Simulation summary

Task: estimate the r2SCAN meta-GGA result for AuCuRb2IBr5 (space group No. 42).
Answer: formation energy per atom -1.1 eV/atom